formula & space group & theory & remark & top optical phonon [cm-1] \\
\hline
AuNiO2 & R-3m & WC & without LO-TO splitting & 582 \\
MnCo2In & Fm-3m & PET-OMat-S (machine-learned potential) & without LO-TO splitting & 238 \\